1. Mn1 O1 (Cmcm, orthorhombic): r²SCAN+U ρ_calc 4.64 g cm⁻³, formation energy ΔE_cp relative to the most competing phases 16 meV per atom [measured: Mn1 O1 (cubic, Fm-3m): density = 5.37 g/cm³ (298 K)]
2. Cu1 F6 Na1 Ni1 (Pc, monoclinic): r²SCAN+U ρ_calc 4.08 g cm⁻³
3. N2 S2 Se1 Y4 (C2/m, monoclinic): DFT-r2SCAN ρ_calc 4.44 g cm⁻³, formation energy ΔE_cp relative to the most competing phases 19 meV per atom, atomization energy per atom 6.01 eV/atom
4. CaLa2Sb2 (P4/mbm): DFT-r2SCAN ρ_calc 5.71 g cm⁻³, atomization energy per atom 4.28 eV/atom, N(E_F) 0.305 per eV per atom
5. N2 Sr1 Zr1 (R-3m, rhombohedral): DFT-r2SCAN ρ_calc 5.89 g cm⁻³, formation energy ΔE_cp relative to the most competing phases -85 meV per atom, atomization energy per atom 5.83 eV/atom
6. As1 Ge1 U1 (I4/mmm, tetragonal): DFT-r2SCAN ρ_calc 9.96 g cm⁻³, atomization energy per atom 4.74 eV/atom, N(E_F) 0.482 per eV per atom
7. Mn1 O6 Ru1 Y1 (P-31c, trigonal): DFT-r2SCAN ρ_calc 5.35 g cm⁻³, formation energy ΔE_cp relative to the most competing phases -25 meV per atom, atomization energy per atom 5.64 eV/atom
8. Ti4FeGeSb2 (I4/mcm): DFT-r2SCAN ρ_calc 6.91 g cm⁻³, formation energy ΔE_cp relative to the most competing phases 21 meV per atom, atomization energy per atom 4.59 eV/atom, N(E_F) 0.52 per eV per atom